Calculated properties

Compound & Case & Theory & Electron work function [eV] \\
\hline
fluorite-type TiH$_2$ & (110) facet, 7.7-Å-thick slab & PBEsol & 3.2 \\